Simulation summary

compound & space group & theory & CIELAB lightness L* & CIELAB a* (+ red, − green) & colour coordinate b* & metric chroma C*ab \\
\hline
LaAu4In3 & #166 & DFT-r2SCAN & 85 & 1 & -3 & 3 \\
CaMgIn2 & #225 & DFT-r2SCAN & 88 & 2 & 22 & 22 \\
Mg2Ag8Ga & #12 & DFT-r2SCAN & 90 & 4 & 6 & 7 \\
YPd3Au3 & R-3 & DFT-r2SCAN & 79 & -1 & 6 & 6 \\
ruthenium & #42 & DFT-r2SCAN & 89 & 1 & -1 & 1 \\
Ag4Au8Si & Pmm2 & DFT-r2SCAN & 92 & -4 & 21 & 21 \\
ScRuSn & #129 & DFT-r2SCAN & 71 & 2 & -7 & 7 \\
Sc3ZrP3 & #198 & DFT-r2SCAN & 70 & 6 & 7 & 10 \\